{"formula": "titanium disilicide", "sg": "Fddd, orthorhombic", "case": "interstitial H (H(i)), ground-state configuration, H adjacent to 2 Si and 2 Ti", "xc": "DFT (r2SCAN)", "shortest H-Si distance [Å]": 1.79, "shortest H-Ti distance [Å]": 1.83, "distance of H from the nearest ideal Si site [Å]": 1.62}